Simulation summary

optB88-vdW gives the (10-10) facet of hexagonal Ca3ZnAl3Ge2 in P-62m, no. 189 (12.1 Å thick layer) an E_vac − EF of 2.89 eV.
MACE-MPA-0 (machine-learned potential) predicts that monoclinic Cu2InSi in P2_1/m, no. 11 has a K0 of 79 GPa.